Calculated properties

We ran mBEEF on monoclinic benzene (C6H6) (No. 14) (0.5 GPa) (remark: doubtful) and found that its direction-averaged hole mass m_h (harmonic mean) is 2.710 mₑ. In the lab, unstrained GaAs (phase not stated) shows a hole mass of 0.082 m_e (smallest effective mass). We ran r2SCAN on wurtzite gallium monoarsenide (biaxially strained by +3% in the (11-20) plane, cell otherwise fixed) and found that its direction-averaged hole mass m_h (harmonic mean) is 0.068 mₑ, its strain-induced change in total energy is 20.94 meV/atom and its mean in-plane stress σ_∥ (positive = tensile) is 4.745 GPa.